First-principles data

Formula	Case	Functional	Remark	¹¹⁵In isotropic hyperfine constant [MHz]	Anisotropic ¹¹⁵In hyperfine interaction constant b (A∥ = a + 2b) [MHz]
bixbyite In2O3	iridium dopant on an indium site (IrIn), charge +2, spin 1, on the In site with 6 O at a mean 2.18 Å, about Ci symmetry, nucleus: In with 6 O at 2.12 to 2.28 Å, 3.37 Å from the atom with the most spin, mean of 2 alike	HSE	the isotropic part lacks core polarization	-9.90	0.35
zinc-blende InP	hydrogen–oxygen defect pair (H(i)–O(P)), charge +1, spin 1/2, about C3v symmetry, nucleus: In with 4 P at 2.55 to 2.56 Å, 6.19 Å from the atom with the most spin, mean of 3 alike	DD-PBE0 on HSE06 geometries	this charge is never the stable one; the isotropic part lacks core polarization	90.9	6.29